Simulation summary

[DD-r²SCANH+SOC] La3TiO4Cl5 in Pnma, orthorhombic, -1% biaxial strain parallel to (100): calculated band gap = 5.95 eV
[HSE06 hybrid DFT] Hg2Mg5S4Se3 in R3m, rhombohedral: calculated band gap = 1.24 eV
[GW (G₀W₀@PBE)] NaCd2InSe4 in I-42m, tetragonal, fixed AgCd2InSe4 cell: calculated band gap = 2.13 eV
[r2SCAN meta-GGA] Nb3InO9 in P6mm: calculated band gap = 0.00 eV
[TASK] AgCdPS4 in I-4, tetragonal: calculated band gap = 3.30 eV
[HSE06 hybrid DFT] ordered Mg0.25Cd0.75O in Pmmm, orthorhombic: calculated band gap = 1.26 eV
[HSE06 hybrid DFT] ordered Ba0.5Sr0.5ZrAs2O8 in C2/m, monoclinic, shear strain of +1.2% between the [010] and [001] directions: calculated band gap = 5.52 eV
[WC] GeS2 in I-42d, tetragonal, [001] axis strained uniaxially by +1.5%: calculated band gap = 2.64 eV [expt.: unstrained GeS2 (amorphous): optical gap 3.07 eV (298 K, Tauc gap)]